gaseous GeH3(OH), name: hydroxygermane by ωB97X-D3(BJ) -> largest H–Ge–O bond angle 110 deg